DFT results

At the DFT-r2SCAN level, NbMoO₄ [Cmmm, No. 65] shows a formation energy from the elements of -2.4 eV per atom.
At the r²SCAN+U level, namansilite (NaMnSi₂O₆) shows a formation energy from the elements of -2.7 eV per atom.